Computed values

compound & case & functional & remark & result \\
\hline
elementary step RhCl(PF3)2* → RhCl(PF3)* + PF3* on Rh(111) at an H precoverage of 5.1 nm⁻² & simulation cell of 1.57 nm² in the surface plane & rev-vdW-DF2 & this method missed its lab check on clean surfaces' barriers & transition-state energy relative to the gas-phase reactant -2.98 eV; coverage-induced shift of the transition-state energy from its clean-surface value, both relative to the gas phase 0.22 eV \\
OH-covered wurtzite CoO(0001) (5.7 bridging OH/nm²) as a model for the native oxide on Co & inhibitor layer of aniline (bound by aniline + OH* → C6H6N* + H2O), lateral cell area: 1.40 nm² & HSE06-D3(BJ)//r²SCAN+rVV10 & r2SCAN+rVV10 missed its lab check on layers' densities and losses & stepwise reaction energy per added molecule for a coverage increase from 0 to 0.7 molecules/nm² -0.02 eV; stepwise reaction energy per added molecule for a coverage increase from 0.7 to 1.4 molecules/nm² -0.08 eV; stepwise reaction energy per added molecule for a coverage increase from 1.4 to 2.1 molecules/nm² -0.13 eV; stepwise reaction energy per added molecule for a coverage increase from 2.1 to 2.8 molecules/nm² -0.12 eV; stepwise reaction energy per added molecule for a coverage increase from 2.8 to 3.6 molecules/nm² 0.20 eV; stepwise reaction energy per added molecule for a coverage increase from 3.6 to 4.3 molecules/nm² 0.56 eV \\
bare (110)-oriented molybdenum surface & ordered monolayer of the carboxylic acid C11H5F17O2 (R-COOH → RCOO* + ½ H2, R = 1H,1H,2H,2H-perfluorodecyl), 2.86 molecules per square nanometre, with 1 in the computational cell & BEEF-vdW on rev-vdW-DF2 geometries & this kind of calculation missed its lab check; such changes were mostly too negative; a carboxylate has bent over, and binds through its carbon too & WF shift vs. uncoated substrate 0.85 eV \\
gaseous [InH2(OiPr)]2 & - & PBE0-D3(BJ) & - & In-L bond length (L bound through H) 1.717 Å; In-L bond length (L bound through O) 2.157 Å; IAO charge on the central In 0.77 e; Bader charge of the central In atom 1.39 e; M···M distance (M = central atom) 3.344 Å \\